Relaxed structures from a DFT study of the reaction C4H11O3Si* + H2 → Si(nBu)(OH)3 + H* at a full inhibitor layer of butyltrihydroxysilane (bound by Si(nBu)(OH)3 → SiC4H11O3* + ½ H2; 5.4 per nm²) on bare Cu(111)

They can include metastable forms and reference structures, such as a clean host or a free molecule. Learned potentials proposed many of the starting structures, and made any amorphous part.

A slab (C32Cu108H88O24Si8), relaxed in r2SCAN+rVV10 with the first 54 atoms held:
260
Lattice="13.0813 0 0 -6.5407 11.3288 0 0 0 30" pbc="T T F"
Cu 2.907 0 6
Cu 7.267 0 6
Cu 11.628 0 6
Cu 0.727 1.259 6
Cu 5.087 1.259 6
Cu 9.448 1.259 6
Cu -1.454 2.518 6
Cu 2.907 2.518 6
Cu 7.267 2.518 6
Cu 0.727 3.776 6
Cu 5.087 3.776 6
Cu 9.448 3.776 6
Cu -1.454 5.035 6
Cu 2.907 5.035 6
Cu 7.267 5.035 6
Cu -3.634 6.294 6
Cu 0.727 6.294 6
Cu 5.087 6.294 6
Cu -1.454 7.553 6
Cu 2.907 7.553 6
Cu 7.267 7.553 6
Cu -3.634 8.811 6
Cu 0.727 8.811 6
Cu 5.087 8.811 6
Cu -5.814 10.07 6
Cu -1.453 10.07 6
Cu 2.907 10.07 6
Cu 1.454 0 8.056
Cu 5.814 0 8.056
Cu 10.174 0 8.056
Cu -0.727 1.259 8.056
Cu 3.634 1.259 8.056
Cu 7.994 1.259 8.056
Cu 1.454 2.518 8.056
Cu 5.814 2.518 8.056
Cu 10.174 2.518 8.056
Cu -0.727 3.776 8.056
Cu 3.634 3.776 8.056
Cu 7.994 3.776 8.056
Cu -2.907 5.035 8.056
Cu 1.454 5.035 8.056
Cu 5.814 5.035 8.056
Cu -0.727 6.294 8.056
Cu 3.634 6.294 8.056
Cu 7.994 6.294 8.056
Cu -2.907 7.553 8.056
Cu 1.454 7.553 8.056
Cu 5.814 7.553 8.056
Cu -5.087 8.811 8.056
Cu -0.727 8.811 8.056
Cu 3.634 8.811 8.056
Cu -2.907 10.07 8.056
Cu 1.454 10.07 8.056
Cu 5.814 10.07 8.056
Cu 10.887 1.224 10.091
Cu 6.542 1.252 10.104
Cu -0.02 2.477 10.102
Cu 4.352 2.532 10.132
Cu 8.698 2.507 10.083
Cu 10.899 3.747 10.07
Cu 2.202 3.756 10.109
Cu 0.008 5.01 10.05
Cu 4.353 5.01 10.118
Cu 8.727 5.035 10.147
Cu -2.19 6.274 10.099
Cu 2.166 6.272 10.128
Cu 6.57 6.278 10.125
Cu -0.025 7.51 10.116
Cu 4.355 7.532 10.063
Cu 8.71 7.53 10.104
Cu -2.171 8.799 10.095
Cu 2.159 8.785 10.111
Cu 6.516 8.777 10.1
Cu 4.331 10.047 10.134
Cu -4.371 10.076 10.072
Cu -0.001 10.051 10.093
Cu -2.207 11.327 10.081
Cu 2.152 11.306 10.135
Cu 6.506 11.327 10.115
Cu 2.171 1.256 10.165
Cu 6.547 3.771 10.171
Cu 0.75 3.696 12.027
Cu -1.429 4.942 12.033
Cu 5.14 6.255 12.04
Cu -3.654 8.835 12.04
Cu 7.24 10.062 12.037
Cu 9.435 1.234 12.079
Cu 5.054 1.274 12.052
Cu 11.643 2.464 12.11
Cu 9.46 3.753 12.082
Cu 2.928 7.504 12.089
Cu 0.691 8.706 12.11
Cu 5.089 8.782 12.129
Cu -1.493 10.088 12.075
Cu 0.699 1.221 12.2
Cu 2.923 2.493 12.248
Cu 7.295 2.48 12.184
Cu 5.128 3.781 12.225
Cu 2.909 5.016 12.164
Cu 7.345 5.056 12.244
Cu 0.699 6.201 12.154
Cu -3.589 6.291 12.201
Cu -1.51 7.564 12.152
Cu 7.296 7.594 12.191
Cu 2.805 10.06 12.169
Cu -3.661 11.295 12.182
Cu 0.674 11.305 12.172
Cu 5.046 11.256 12.19
O 10.614 2.403 13.796
O -0.522 5.302 13.78
O 4.189 8.03 13.75
O -0.592 10.862 13.798
O -2.559 7.006 13.911
O 7.494 2.321 14.117
O 2.69 5.243 14.072
O 7.478 7.993 14.129
O 0.03 8.319 14.08
O 2.352 9.832 14.209
O -3.749 11.045 14.238
O 0.639 1.246 14.28
O 5.371 3.919 14.286
O 4.787 11.219 14.3
O 3.015 2.575 14.406
O 7.85 5.36 14.416
H 4.99 6.971 14.49
H 0.82 7.877 14.542
H 0.704 2.199 14.607
H 10.44 3.805 14.602
H 0.283 4.294 14.633
H 5.402 4.886 14.574
H -3.145 10.313 14.6
H 2.389 10.752 14.649
H 5.463 0.777 14.731
H 3.859 2.164 14.741
H 8.777 5.095 14.679
H 2.347 6.5 14.73
H -2.471 8.367 14.671
H 7.208 9.26 14.736
H 5.613 10.809 14.684
H 8.392 1.421 14.763
Si -1.709 5.883 14.751
Si 10.639 1.255 14.946
Si 3.201 8.6 14.911
Si -0.619 9.632 14.862
O 5.565 6.321 15.003
Si 1.47 0.107 15.137
Si 6.307 2.808 15.083
O 0.857 3.64 15.145
Si 2.476 3.995 15.067
O 10.288 4.666 15.08
Si 7.169 6.723 15.069
O -2.211 9.242 15.115
O 9.084 0.785 15.216
O 2.101 7.401 15.18
O 6.981 10.174 15.19
O 5.234 1.56 15.305
H 0.055 6.801 16.131
H 5.012 9.422 16.324
H -0.757 2.344 16.358
C -0.959 6.464 16.365
H 0.868 10.815 16.396
C 11.335 1.912 16.531
H 4.079 5.054 16.492
C 3.974 9.127 16.51
C 0.222 9.937 16.488
H 7.792 4.008 16.564
H 0.9 9.086 16.637
H 2.893 1.191 16.744
H 10.69 2.778 16.739
C 6.886 3.416 16.738
C 3.147 4.522 16.718
H -1.492 7.351 16.717
H -3.627 7.929 16.677
C 1.919 0.699 16.828
H 3.457 10.05 16.802
C 7.521 7.025 16.865
H 2.45 5.321 17.015
H 1.21 1.489 17.109
H 6.145 4.117 17.141
H -3.575 6.219 17.072
H 6.987 7.957 17.1
H -0.28 4.579 17.195
C -4.102 7.155 17.287
H 7.884 1.6 17.378
H 7.013 6.24 17.437
H 4.497 7.241 17.442
C -0.844 5.461 17.519
H 12.028 0.161 17.61
H 4.062 2.788 17.641
C 3.928 8.145 17.685
C -0.645 10.068 17.742
H -3.824 10.21 17.696
H -1.228 10.997 17.702
C 11.355 1.013 17.766
C 7.195 2.347 17.792
H -1.833 5.094 17.818
H -1.376 9.253 17.792
H 10.36 0.582 17.933
C 3.369 3.595 17.909
H 2.897 7.813 17.862
C -4.562 10.982 17.946
H -5.525 10.465 18.03
H 6.281 1.805 18.061
H 2.432 3.106 18.195
H 0.822 6.494 18.394
H 8.729 3.503 18.729
C -0.145 6.09 18.722
H -0.331 2.257 18.814
H 4.852 4.855 18.816
C -3.92 7.51 18.761
H 5.505 9.132 18.757
H -2.887 7.839 18.927
H 0.953 10.864 18.927
C 11.784 1.777 19.012
C 7.819 2.971 19.034
H -4.552 8.372 18.988
C 4.483 8.783 18.954
H 0.811 9.12 18.994
C 0.226 10.048 18.994
C 3.925 4.349 19.112
H -0.728 6.955 19.062
H 3.329 0.755 19.198
H 11.078 2.599 19.185
H 3.899 9.684 19.176
C 2.338 0.294 19.284
H 7.141 3.739 19.425
H 3.225 5.148 19.384
H 1.642 1.121 19.471
H 0.703 4.287 19.577
H 9.507 5.529 19.573
H 7.815 6.024 19.601
C 8.839 6.381 19.727
H 8.839 1.208 19.77
C 0.071 5.126 19.88
H 5.104 6.979 19.985
H 12.581 0.079 20.095
C 8.153 1.976 20.134
H 4.889 2.655 20.064
H -0.878 4.713 20.231
C 4.482 7.86 20.162
C 11.886 0.906 20.255
C 4.187 3.456 20.316
C -0.56 10.155 20.29
H -1.167 11.064 20.313
H 3.47 7.509 20.387
H -1.237 9.305 20.407
H -3.482 9.878 20.355
H 10.917 0.473 20.517
H 7.255 1.471 20.498
C -4.223 10.669 20.469
H -5.201 10.192 20.577
H 3.264 2.986 20.665
H 0.555 5.618 20.727
H 8.947 6.706 20.764
H 8.629 2.467 20.986
H -0.843 1.477 21.117
H 4.612 4.019 21.149
H 4.864 8.367 21.05
H 0.102 10.172 21.159
H -4.007 11.195 21.401

A slab (C32Cu108H88O24Si8), relaxed in r2SCAN+rVV10 with the first 54 atoms held:
260
Lattice="13.0813 0 0 -6.5407 11.3288 0 0 0 30" pbc="T T F"
Cu 2.907 0 6
Cu 7.267 0 6
Cu 11.628 0 6
Cu 0.727 1.259 6
Cu 5.087 1.259 6
Cu 9.448 1.259 6
Cu -1.454 2.518 6
Cu 2.907 2.518 6
Cu 7.267 2.518 6
Cu 0.727 3.776 6
Cu 5.087 3.776 6
Cu 9.448 3.776 6
Cu -1.454 5.035 6
Cu 2.907 5.035 6
Cu 7.267 5.035 6
Cu -3.634 6.294 6
Cu 0.727 6.294 6
Cu 5.087 6.294 6
Cu -1.454 7.553 6
Cu 2.907 7.553 6
Cu 7.267 7.553 6
Cu -3.634 8.811 6
Cu 0.727 8.811 6
Cu 5.087 8.811 6
Cu -5.814 10.07 6
Cu -1.453 10.07 6
Cu 2.907 10.07 6
Cu 1.454 0 8.056
Cu 5.814 0 8.056
Cu 10.174 0 8.056
Cu -0.727 1.259 8.056
Cu 3.634 1.259 8.056
Cu 7.994 1.259 8.056
Cu 1.454 2.518 8.056
Cu 5.814 2.518 8.056
Cu 10.174 2.518 8.056
Cu -0.727 3.776 8.056
Cu 3.634 3.776 8.056
Cu 7.994 3.776 8.056
Cu -2.907 5.035 8.056
Cu 1.454 5.035 8.056
Cu 5.814 5.035 8.056
Cu -0.727 6.294 8.056
Cu 3.634 6.294 8.056
Cu 7.994 6.294 8.056
Cu -2.907 7.553 8.056
Cu 1.454 7.553 8.056
Cu 5.814 7.553 8.056
Cu -5.087 8.811 8.056
Cu -0.727 8.811 8.056
Cu 3.634 8.811 8.056
Cu -2.907 10.07 8.056
Cu 1.454 10.07 8.056
Cu 5.814 10.07 8.056
Cu 13.046 0 10.117
Cu 6.541 1.249 10.104
Cu 10.887 1.222 10.093
Cu -0.018 2.476 10.103
Cu 4.353 2.533 10.136
Cu 8.698 2.502 10.079
Cu 10.906 3.748 10.07
Cu 2.203 3.755 10.108
Cu 0.011 5.01 10.053
Cu 4.355 5.012 10.122
Cu 8.727 5.034 10.127
Cu -2.185 6.271 10.098
Cu 2.167 6.27 10.127
Cu 6.562 6.279 10.123
Cu -0.024 7.51 10.117
Cu 4.353 7.534 10.066
Cu 8.71 7.53 10.096
Cu -2.172 8.798 10.097
Cu 2.159 8.784 10.113
Cu 6.51 8.781 10.097
Cu 4.333 10.046 10.142
Cu -4.372 10.075 10.074
Cu -0.003 10.05 10.095
Cu -2.207 11.327 10.083
Cu 2.152 11.303 10.137
Cu 2.171 1.255 10.168
Cu 6.546 3.769 10.169
Cu 0.754 3.693 12.029
Cu -1.417 4.94 12.045
Cu -3.656 8.832 12.044
Cu 7.236 10.063 12.035
Cu 9.437 1.229 12.08
Cu 5.057 1.278 12.056
Cu 11.645 2.46 12.113
Cu 9.465 3.748 12.054
Cu 5.127 6.266 12.053
Cu 2.927 7.502 12.094
Cu 0.692 8.706 12.113
Cu -1.494 10.09 12.078
Cu 0.702 1.219 12.207
Cu 7.294 2.476 12.179
Cu 5.129 3.792 12.239
Cu 2.908 5.015 12.162
Cu 7.34 5.056 12.212
Cu 0.702 6.201 12.155
Cu -3.584 6.286 12.172
Cu -1.506 7.563 12.154
Cu 7.285 7.598 12.161
Cu 5.078 8.778 12.151
Cu 2.81 10.051 12.169
Cu -3.661 11.294 12.186
Cu 0.674 11.3 12.175
Cu 5.049 11.251 12.202
Cu 2.929 2.493 12.251
O 10.646 2.378 13.81
O -0.526 5.313 13.817
O 4.255 7.978 13.805
O -0.605 10.868 13.81
O -2.585 6.997 13.892
O 7.507 2.338 14.109
O 2.698 5.238 14.067
O 7.548 8.018 14.079
O 0.026 8.327 14.081
O 7.904 5.353 14.239
O 2.386 9.8 14.194
O -3.744 11.046 14.247
O 0.645 1.241 14.293
O 5.397 3.973 14.334
O 4.8 11.19 14.328
O 3.035 2.577 14.414
H 8.803 5.013 14.531
H 0.817 7.876 14.541
H 0.708 2.197 14.615
H 10.453 3.764 14.577
H 0.288 4.299 14.649
H 5.492 4.917 14.649
H -3.146 10.31 14.608
H 2.411 10.716 14.635
H 5.485 0.802 14.749
Si -1.752 5.874 14.746
H 2.334 6.484 14.716
H 5.172 7.001 14.671
H -2.483 8.368 14.678
H 7.238 9.284 14.749
H 5.624 10.786 14.719
H 8.406 1.408 14.757
H 3.882 2.175 14.752
Si 3.221 8.563 14.914
Si -0.629 9.634 14.867
Si 10.65 1.231 14.958
O 10.257 4.633 15.032
Si 7.374 6.726 15.022
Si 6.338 2.833 15.091
O 0.87 3.636 15.146
Si 2.489 3.996 15.069
O -2.219 9.232 15.132
Si 1.484 0.114 15.156
O 9.087 0.767 15.206
O 5.762 6.393 15.206
O 2.087 7.388 15.161
O 7.006 10.168 15.235
O 5.261 1.59 15.318
H -0.188 7.013 16.209
H -0.758 2.314 16.386
C -1.13 6.488 16.397
H 5.01 9.271 16.428
H 0.855 10.836 16.39
C 11.327 1.893 16.549
H 7.917 3.958 16.495
H 4.08 5.087 16.483
C 3.934 9.101 16.54
C 0.217 9.951 16.489
H -3.986 7.49 16.551
H 0.906 9.11 16.642
H 10.687 2.768 16.74
C 6.971 3.456 16.721
C 3.16 4.538 16.716
C 8.214 6.852 16.674
H 3.502 10.088 16.75
C 1.944 0.724 16.84
H 2.942 1.164 16.756
H -1.819 7.248 16.781
H 8.6 5.86 16.935
H 2.448 5.321 17.021
H 1.273 1.556 17.09
H 6.302 4.237 17.104
H -0.249 4.634 17.118
H 7.919 1.647 17.439
C -0.866 5.455 17.499
H 11.968 0.134 17.645
H 4.12 2.821 17.625
H 4.187 7.232 17.604
H 6.332 6.961 17.744
C 3.678 8.191 17.745
H 7.214 8.466 17.677
C -0.654 10.081 17.741
H -1.253 10.999 17.689
C 11.319 1.005 17.791
C 7.233 2.416 17.815
H -1.809 4.996 17.821
C 7.337 7.388 17.813
H 2.61 7.949 17.817
H -1.367 9.252 17.798
H -3.912 10.216 17.764
C 3.414 3.614 17.903
H 10.312 0.602 17.959
C -4.607 11.036 17.986
H 6.304 1.894 18.078
H -5.598 10.576 18.07
H 2.491 3.106 18.198
H 0.779 6.537 18.343
C -0.164 6.096 18.693
H -0.338 2.222 18.832
H 8.744 3.599 18.775
H 4.884 4.894 18.809
H -3.125 6.584 18.779
H 0.928 10.916 18.927
C 11.766 1.766 19.033
H -3.397 8.311 18.973
C 4.133 8.839 19.047
H 5.185 9.134 18.952
H 0.804 9.171 19.02
C 0.208 10.093 18.999
C 7.831 3.06 19.062
C 3.962 4.375 19.105
H -0.768 6.936 19.058
H 3.305 0.787 19.238
H 11.08 2.605 19.202
C 7.894 7.097 19.211
H 3.572 9.77 19.188
C 2.303 0.351 19.319
C -3.688 7.327 19.347
H 7.136 3.822 19.434
H 3.251 5.163 19.376
H 1.625 1.194 19.496
H 0.752 4.303 19.498
H 7.676 6.055 19.468
H 8.84 1.301 19.822
C 0.117 5.128 19.833
H 7.352 7.711 19.939
H 12.517 0.051 20.118
H 4.936 2.686 20.057
C 8.145 2.068 20.171
H -0.809 4.694 20.218
H 4.581 7.05 20.188
C 11.848 0.899 20.28
C 4.233 3.485 20.309
C 3.959 7.945 20.265
C -0.592 10.21 20.286
H -1.204 11.116 20.291
H -3.368 7.257 20.389
H 2.92 7.617 20.366
H -1.266 9.357 20.403
H -3.536 9.947 20.421
H 10.869 0.495 20.549
H 7.24 1.56 20.514
C -4.292 10.727 20.504
H -5.266 10.235 20.571
H 3.312 3.013 20.661
H 0.625 5.623 20.663
H 8.599 2.559 21.034
H 12.224 1.461 21.137
H 4.658 4.051 21.141
H 4.234 8.465 21.186
H 0.059 10.241 21.162
H -4.121 11.254 21.445

A slab (C28Cu108H78O21Si7), relaxed in r2SCAN+rVV10 with the first 54 atoms held:
242
Lattice="13.0813 0 0 -6.5407 11.3288 0 0 0 30" pbc="T T F"
Cu 2.907 0 6
Cu 7.267 0 6
Cu 11.628 0 6
Cu 0.727 1.259 6
Cu 5.087 1.259 6
Cu 9.448 1.259 6
Cu -1.454 2.518 6
Cu 2.907 2.518 6
Cu 7.267 2.518 6
Cu 0.727 3.776 6
Cu 5.087 3.776 6
Cu 9.448 3.776 6
Cu -1.454 5.035 6
Cu 2.907 5.035 6
Cu 7.267 5.035 6
Cu -3.634 6.294 6
Cu 0.727 6.294 6
Cu 5.087 6.294 6
Cu -1.454 7.553 6
Cu 2.907 7.553 6
Cu 7.267 7.553 6
Cu -3.634 8.811 6
Cu 0.727 8.811 6
Cu 5.087 8.811 6
Cu -5.814 10.07 6
Cu -1.453 10.07 6
Cu 2.907 10.07 6
Cu 1.454 0 8.056
Cu 5.814 0 8.056
Cu 10.174 0 8.056
Cu -0.727 1.259 8.056
Cu 3.634 1.259 8.056
Cu 7.994 1.259 8.056
Cu 1.454 2.518 8.056
Cu 5.814 2.518 8.056
Cu 10.174 2.518 8.056
Cu -0.727 3.776 8.056
Cu 3.634 3.776 8.056
Cu 7.994 3.776 8.056
Cu -2.907 5.035 8.056
Cu 1.454 5.035 8.056
Cu 5.814 5.035 8.056
Cu -0.727 6.294 8.056
Cu 3.634 6.294 8.056
Cu 7.994 6.294 8.056
Cu -2.907 7.553 8.056
Cu 1.454 7.553 8.056
Cu 5.814 7.553 8.056
Cu -5.087 8.811 8.056
Cu -0.727 8.811 8.056
Cu 3.634 8.811 8.056
Cu -2.907 10.07 8.056
Cu 1.454 10.07 8.056
Cu 5.814 10.07 8.056
Cu 2.167 1.226 10.124
Cu 6.536 1.234 10.076
Cu 10.879 1.235 10.081
Cu 0.01 2.5 10.08
Cu 4.366 2.491 10.088
Cu 8.729 2.519 10.073
Cu 2.194 3.783 10.081
Cu 6.524 3.754 10.11
Cu 10.89 3.753 10.052
Cu -0.015 5.04 10.071
Cu 4.371 5.018 10.107
Cu 8.7 5.019 10.133
Cu -2.202 6.295 10.123
Cu 2.168 6.292 10.083
Cu 6.523 6.273 10.148
Cu 4.382 7.546 10.129
Cu 8.713 7.515 10.105
Cu -2.189 8.763 10.132
Cu 2.16 8.821 10.111
Cu 6.525 8.812 10.112
Cu -4.366 10.049 10.111
Cu 4.351 10.036 10.126
Cu -0.007 10.051 10.098
Cu -6.521 11.316 10.138
Cu -2.212 11.302 10.099
Cu 2.16 11.32 10.13
Cu -0.016 7.531 10.159
Cu 7.283 2.469 12.047
Cu 0.734 3.769 12.044
Cu 2.885 7.59 12.05
Cu 11.644 0.025 12.09
Cu 5.085 1.199 12.095
Cu 9.489 1.258 12.127
Cu -1.419 2.484 12.065
Cu 2.897 2.51 12.061
Cu -1.44 4.962 12.065
Cu 2.903 5.03 12.088
Cu 0.737 6.254 12.145
Cu 7.225 7.513 12.093
Cu -3.61 8.781 12.106
Cu -1.492 10.021 12.077
Cu 0.708 11.315 12.134
Cu 2.908 0.009 12.206
Cu 0.72 1.296 12.242
Cu 5.069 3.668 12.158
Cu 9.501 3.729 12.158
Cu 7.197 4.992 12.166
Cu 9.406 6.222 12.236
Cu 5.052 6.275 12.206
Cu 0.723 8.795 12.16
Cu 2.914 10.11 12.178
Cu 7.246 10.105 12.166
Cu -1.465 7.495 12.26
Cu 5.072 8.825 12.252
H -2.731 4.827 13.055
O -5.004 8.786 13.566
O 8.634 2.542 13.654
O 3.805 5.792 13.808
O 6.468 0.17 13.952
O 0.667 5.737 13.999
O 4.526 3.253 14.21
O 7.108 4.615 14.195
O 0.674 8.923 14.19
O 5.274 9.019 14.25
O 0.989 1.757 14.302
O -1.524 7.173 14.3
O -3.68 11.323 14.321
O 9.199 6.551 14.359
H -2.863 6.761 14.444
O 3.013 10.498 14.371
H 1.419 2.64 14.509
H 9.745 0.096 14.559
H 1.503 4.74 14.578
H 3.267 7.188 14.602
H 1.512 8.55 14.576
H -3.016 10.65 14.624
H 5.31 2.874 14.715
H 6.973 5.485 14.656
H -1.722 8.64 14.698
H 6.591 1.411 14.806
H -1.667 4.255 14.82
H 6.052 7.65 14.811
O -1.716 9.648 14.843
H 6.51 10.212 14.845
Si 7.842 3.28 14.867
O 2.16 4.016 14.942
Si 3.712 4.541 14.862
Si 8.24 7.788 14.852
Si -0.153 10.184 14.884
O 2.945 8.019 15.046
Si -0.495 6.146 15.061
O 6.784 7.044 15.108
Si 3.959 9.322 15.115
Si 1.59 0.533 15.243
O 6.616 2.28 15.334
O -1.307 4.787 15.54
O -6.12 10.781 15.502
H 9.452 4.611 16.122
H 10.442 2.333 16.23
H 5.32 5.602 16.326
H -3.84 9.501 16.35
C 8.816 3.754 16.354
H 1.231 7.254 16.358
C 4.369 5.086 16.506
C -4.226 8.489 16.465
C 0.279 6.793 16.636
C 0.437 10.483 16.619
H 1.176 11.291 16.598
H 3.159 1.522 16.839
H 3.68 5.873 16.844
C 2.101 1.238 16.88
H 1.556 2.19 16.95
H -3.193 6.591 16.858
H -2.19 8.013 16.889
C 4.192 9.875 16.865
H 4.66 10.866 16.85
C 9.667 2.63 16.951
H 0.974 9.586 16.952
H 9.051 1.738 17.134
H 8.085 4.1 17.1
H -0.324 7.597 17.072
H 7.961 8.591 17.089
C -3.167 7.636 17.186
H 5.352 0.395 17.345
H 5.187 3.233 17.284
H 1.13 4.909 17.291
H 3.183 10.024 17.272
H 6.031 8.94 17.483
C 4.549 4.058 17.625
C -0.654 10.812 17.642
C 0.551 5.738 17.715
H 4.623 7.925 17.73
H -1.404 10.011 17.656
C 4.984 8.959 17.801
H 3.582 3.612 17.885
C 1.816 0.414 18.141
H -2.141 3.942 18.051
H -0.394 5.298 18.054
H -5.709 11.265 18.064
H 11.988 1.644 18.155
H -4 10.925 18.228
C 10.339 3.05 18.252
H 6.113 5.171 18.582
H 2.242 6.758 18.569
H 7.727 6.962 18.683
C -3.296 7.652 18.708
C 11.203 1.953 18.852
C 5.17 4.689 18.867
H 8.919 5.69 18.949
C 1.298 6.316 18.913
H 9.564 3.344 18.97
C -0.089 10.993 19.047
H 7.123 0.533 19.052
H 10.602 1.07 19.083
H -3.48 8.678 19.05
H 4.514 5.493 19.221
C 8.671 6.728 19.183
H -2.347 7.339 19.159
H 1.14 2.084 19.304
H 0.714 7.145 19.332
C 4.897 9.424 19.252
H 0.536 10.125 19.291
H 5.186 10.479 19.299
C 1.862 1.266 19.404
H 2.846 1.742 19.479
H 2.172 4.454 19.598
H 3.849 9.381 19.573
H 6.073 2.882 19.651
H 11.688 2.277 19.776
H 4.716 0.673 19.86
C 5.422 3.693 19.989
C 1.574 5.279 19.994
H 6.828 8.752 19.96
H 5.55 7.551 20.139
C -1.174 11.159 20.1
C 5.771 8.62 20.202
H -1.798 10.263 20.152
H 4.487 3.244 20.335
H 8.499 6.803 20.258
H 0.641 4.854 20.373
H 0.568 0.029 20.621
C 1.568 0.468 20.665
H 5.898 4.168 20.849
H 2.115 5.707 20.84
H -4.258 10.978 20.787
H 5.785 0.005 21.093
H 5.628 8.932 21.238
H 1.621 1.092 21.559
